Simulation summary

We ran r2SCAN meta-GGA on tetragonal Sc4HfAu5 (P4/mmm, #123) and found that its density of states at the Fermi energy is 0.64 per eV per atom.